DFT results

DFT (r2SCAN) gives Ti₃Mn₃AlSi₂ (P-62m) a max. atomic moment of 3.12 μ_B, a net magnetization of 0.60 T, an absolute value of the spin polarization at EF of 28 % and a lowest energy among non-FM spin configurations, referenced to FM of 141 meV per magnetic atom.

DFT (r2SCAN) predicts that Ba₁₅Ru₃O₁₉ (Pmmm) has a density of 6.25 g/cm3, an E_coh of 5.28 eV/atom and an electronic DOS g(EF) of 0.067 per eV per atom.

DFT (r2SCAN) predicts that YSn4Te2 (P-3m1) has a density of 5.29 g/cm3, an energy above the convex hull of competing phases of 61 meV per atom, an E_coh of 3.68 eV/atom and an electronic DOS g(EF) of 0.01 per eV per atom.

hybrid DFT (HSE06) gives Hf₂₉TiO₃₂N₁₈ (Cm) a computed energy gap of 1.54 eV.

DFT (r2SCAN) predicts that Ta2Nb3V2B4C4 (Immm) has an atomic volume of 10.2 A^3/atom.

DFT (r2SCAN) predicts that LaZn₃As₃ (P-3m1) has a computed energy gap of 0.00 eV.

DFT (r2SCAN) gives the (10-14) surface of Ni2IrPt (R-3m) a work function Φ of 5.22 eV.

r²SCAN+rVV10 predicts that KLiAgAsS4 (I-4) has a rigidity modulus of 16 GPa and a Young's modulus E of 42 GPa.